DFT results

When Ga6PN5 (space group P31m) is calculated with revPBE+D3(BJ) (remark: doubtful: it includes the strain energy of another functional's geometry), the formation energy is -0.41 eV/atom.
We ran rVV10 on ZrSnS4 (space group P2/m) and found that its formation energy is -1.04 eV/atom.
We ran GGA-PBEsol on FeCo2Ni (space group P4/mmm) and found that its formation energy is -0.02 eV/atom.
When Mg3MnNi2 (space group Fd-3m) is calculated with GGA-PBEsol, the formation energy is -0.13 eV/atom.
When YAl3P4 (space group Cm) is calculated with GGA-PBEsol, the formation energy is -0.59 eV/atom.
We ran optB88-vdW on HfGeZrTiO8 (space group Pm) (remark: doubtful: it includes the strain energy of another functional's geometry) and found that its formation energy is -3.16 eV/atom.
We ran GGA-PBE on Ba3Zn3As2TeO14 (space group P321) and found that its formation energy is -1.87 eV/atom.
When CsNaF2 (space group R-3m) is calculated with vdW-DF-cx (remark: doubtful: it includes the strain energy of another functional's geometry), the formation energy is -2.67 eV/atom.
We ran GGA-PBE on Pd2BiSb (space group P-6m2) and found that its formation energy is -0.36 eV/atom.
We ran GGA-PBEsol on Ge7C (space group Cm) and found that its formation energy is 0.27 eV/atom.
When W2TiSnS8 (space group C2/m) is calculated with LDA (remark: doubtful: it includes the strain energy of another functional's geometry), the formation energy is -0.80 eV/atom.
We ran MS2 on beta-GaAlO3 (remark: doubtful: it includes the strain energy of another functional's geometry) and found that its formation energy is -2.65 eV/atom.
We ran PBE+D3(BJ) on Li18Si5Ge3 (space group P3m1) (remark: doubtful: it includes the strain energy of another functional's geometry) and found that its formation energy is -0.34 eV/atom.
When SnSi4Ge3C2 (space group Imm2) is calculated with PET-OMAD-S (machine-learned potential), the formation energy is 0.26 eV/atom.
When BPS3O (space group P1) is calculated with GGA-PBEsol, the formation energy is -0.75 eV/atom.
We ran LDA on a freestanding sheet of Sn3S2Se4 (space group C2/m) (1 layer) and found that its formation energy is -0.32 eV/atom.